Calculated properties

CdB2I8 in P-3m1, No. 164 (with the lattice vectors of ZnB2I8) was studied in PBE+D3(BJ), where its m$_{e}$* equals 0.58 mₑ.
fcc Co was studied in DFT-PBEsol, where its mass per unit volume equals 9.427 g cm⁻³, its mean nearest-neighbour (NN) spacing equals 2.449 angstrom, its lattice parameter a equals 3.463 angstrom and its Co-site bond length averaged over the 12 nearest neighbours equals 2.449 angstrom. Experimentally, Co (Fm-3m) has a density of 8.8 g/cm³ (fcc, 298 K) and a = 3.561 Å (cubic).
rhombohedral ordered Ga$_{0.5}$Al$_{0.5}$Sb in R3m was studied in PET-OMat-S (machine-learned potential) (remark: without LO-TO splitting), where its highest Γ-point phonon frequency equals 309 1/cm.
TiTaN2 in P3m1 (+2.4% biaxial strain in the (0001) plane) was studied in PET-MAD-S 1.6 (machine-learned potential), where its E(ε) − E(0) equals 12.61 meV per atom and its average in-plane normal stress (+ tensile, − compressive) equals 6.431 GPa.